Calculated properties

Compound	Space group	Theory	Mean atoms-in-molecules (AIM) charge on Ba [e]	Mean atoms-in-molecules (AIM) charge on Sr [e]	Mean atoms-in-molecules (AIM) charge on Pd [e]
ordered Ba1.5Sr0.5Pd	C2/m	r2SCAN+rVV10	0.85	0.87	-1.71